r2SCAN run on tetragonal KO2 in I4/mmm, No. 139 finished: O spin magnetic moment ms = 0.33 Bohr magnetons